First-principles data

compound & symmetry & system & method & result \\
\hline
CoNi2InSb & P-6m2 & Cd substituting for In, 1 in 6 & DFT (PBEsol) & lattice parameter along the a axis 4.124 Å; c-axis lattice parameter 5.122 Å; avg. dopant–NN distance (8 neighbors) 2.702 Å; relative change in volume per atom 0.023 % \\
MgLaZnIn2 & I-4m2 & - & DFT (r2SCAN) & lattice parameter along the a axis 4.530 Å; c-axis lattice parameter 12.07 Å \\
ScTa$_2$Fe$_9$ & C2/m & Nb substitutional on Ta, 1/6 substitution & DFT (PBEsol) & lattice parameter along the a axis 8.196 Å; cell parameter along the b axis 4.732 Å; c-axis lattice parameter 8.142 Å; avg. dopant–NN distance (16 neighbors) 2.825 Å; relative change in volume per atom 0.003 % \\
ordered AgIn$_{0.5}$Ga$_{0.5}$O$_2$ & P$\bar{3}$m1 & P substitutional on O (next to 1 Ag and 3 Ga), 1/16 substitution & DFT (r2SCAN) & lattice parameter along the a axis 3.172 Å; c-axis lattice parameter 12.80 Å; avg. dopant–NN distance (4 neighbors) 2.317 Å; relative change in volume per atom 4.135 % \\